Computed values

Calculations on CsBa2Ta3O10 (space group P4/mmm) with DFT-r2SCAN yield a minimum energy separation to the next conduction band for states near the CBM of 0.70 eV and a minimum splitting between the top two valence bands near the VBM of 0.00 eV.
Calculations on Tl2FeBrF4 (space group P4/mmm, #123) with DFT-r2SCAN yield a minimum energy separation to the next conduction band for states near the CBM of 0.15 eV and a minimum splitting between the top two valence bands near the VBM of 0.00 eV.
Calculations on LiBiO2 (space group Ibam, #72) with DFT-r2SCAN yield a minimum energy separation to the next conduction band for states near the CBM of 0.00 eV, a minimum splitting between the top two valence bands near the VBM of 0.20 eV, an energy separation between the CBM and the opposite-spin conduction band edge of 0.00 eV and an absolute VBM offset between spin channels of 0.00 eV.
Calculations on LaGa2I5 (space group P21/m) with r2SCAN+rVV10 yield a minimum energy separation to the next conduction band for states near the CBM of 0.07 eV, a minimum splitting between the top two valence bands near the VBM of 0.01 eV, an energy separation between the CBM and the opposite-spin conduction band edge of 0.00 eV, an absolute VBM offset between spin channels of 0.00 eV and a mean valence-band hole mass parallel to the layers of 0.37 mₑ.
Calculations on MgMoTe2Cl2 (space group P3m1, #156) with DFT-r2SCAN yield a minimum energy separation to the next conduction band for states near the CBM of 0.87 eV, a minimum splitting between the top two valence bands near the VBM of 1.70 eV and an average in-plane hole effective mass (r2SCAN) of 0.75 mₑ.
With DFT-r2SCAN, we obtain for Pb2InNb3O10 (space group Pmc21) a minimum energy separation to the next conduction band for states near the CBM of 0.00 eV, a minimum splitting between the top two valence bands near the VBM of 0.67 eV, an energy separation between the CBM and the opposite-spin conduction band edge of 0.00 eV and an absolute VBM offset between spin channels of 0.00 eV.
Calculations on Si17N21 (space group C2/m, #12) with DFT-r2SCAN yield a minimum energy separation to the next conduction band for states near the CBM of 0.01 eV, a minimum splitting between the top two valence bands near the VBM of 0.36 eV, an energy separation between the CBM and the opposite-spin conduction band edge of 0.00 eV and an absolute VBM offset between spin channels of 0.00 eV.
With r2SCAN+rVV10, we obtain for KInCl2 (space group Cmcm, #63) a minimum energy separation to the next conduction band for states near the CBM of 0.68 eV and a minimum splitting between the top two valence bands near the VBM of 0.99 eV.
With r2SCAN+rVV10, we obtain for Ca2SnAsBr5 (space group P3m1, #156) a minimum energy separation to the next conduction band for states near the CBM of 2.40 eV, a minimum splitting between the top two valence bands near the VBM of 0.00 eV and a mean in-plane effective mass of electrons m_e* of 0.11 mₑ.
Calculations on Th2ZrN3Br3 (space group Pmmn, #59) with r2SCAN+rVV10 yield a minimum energy separation to the next conduction band for states near the CBM of 1.45 eV, a minimum splitting between the top two valence bands near the VBM of 0.00 eV, an energy separation between the CBM and the opposite-spin conduction band edge of 0.00 eV, an absolute VBM offset between spin channels of 0.00 eV and a mean in-plane effective mass of electrons m_e* of 0.30 mₑ.
Calculations on Ba2Mn2SbAsF2 (space group P4/nmm, #129) with DFT-r2SCAN yield a minimum energy separation to the next conduction band for states near the CBM of 0.00 eV and a minimum splitting between the top two valence bands near the VBM of 0.00 eV.
Calculations on CuZnGeSi2As5 (space group P1, #1) with a calculation of effective masses (r2SCAN on HSE06's structure, without spin-orbit coupling) yield a minimum energy separation to the next conduction band for states near the CBM of 0.94 eV and a minimum splitting between the top two valence bands near the VBM of 0.14 eV.
With r2SCAN+rVV10, we obtain for GaHfS4Cl (space group Pmmn, #59) a minimum energy separation to the next conduction band for states near the CBM of 0.14 eV, a minimum splitting between the top two valence bands near the VBM of 0.08 eV and a mean in-plane effective mass of electrons m_e* of 0.36 mₑ.
Calculations on LaInOI2 (space group P4/nmm, #129) with DFT-r2SCAN yield a minimum energy separation to the next conduction band for states near the CBM of 0.28 eV, a minimum splitting between the top two valence bands near the VBM of 0.44 eV and an average in-plane hole effective mass (r2SCAN) of 0.65 mₑ.
Calculations on Si15N19 (space group C2/m, #12) with DFT-r2SCAN yield a minimum energy separation to the next conduction band for states near the CBM of 0.19 eV, a minimum splitting between the top two valence bands near the VBM of 0.57 eV, an energy separation between the CBM and the opposite-spin conduction band edge of 0.00 eV and an absolute VBM offset between spin channels of 0.00 eV.
With DFT-r2SCAN, we obtain for Ca3Hg2I6 (space group R-3m, #166) a minimum energy separation to the next conduction band for states near the CBM of 0.13 eV, a minimum splitting between the top two valence bands near the VBM of 1.36 eV and an average in-plane hole effective mass (r2SCAN) of 5.39 mₑ.